DFT results

With vdW-DF-C09, we obtain for a sheet of ScCl3 (space group R-3) (3 layers) an E_vac − E_VBM of 7.94 eV. Calculations on a (0001) slab of β-Si3N4 (space group P63/m) (7.3 Å film) with LDA yield an E_vac − E_VBM of 6.06 eV. Calculations on a (0001) slab of alpha-quartz GeO2 (11.5 Å film) with r²SCAN yield an E_vac − E_VBM of 8.78 eV. Calculations on a (11-20) slab of NaTaN2 (space group R-3m) (6.2 Å film) with r²SCAN yield an E_vac − E_VBM of 4.03 eV.